{"formula": "V3Cr", "sg": "P4/mmm", "case": "Nb substituting for V (14-fold site), 1 in 24", "xc": "HISS", "D(E) averaged from about 0.4 eV below to about 0.4 eV above EF [states/eV per atom]": 0.723}
{"formula": "Cu4Sn3Bi", "sg": "Pmm2", "case": "Sb substituting for Sn (SbSn) (site 3 of 3), with 16.7% antimony", "xc": "LDA", "D(E) averaged from about 0.4 eV below to about 0.4 eV above EF [states/eV per atom]": 0.341}